First-principles data

Formula	System	Method	Remark	Minimum segregation energy over all sites, relative to the most stable bulk W site (negative if bound) [eV]
Ti at the Σ9 (221)[1-10] symmetric tilt grain boundary in bcc W	1.11 solute atoms per nm²	RPBE	the same calculation in r2SCAN missed its lab check	-0.15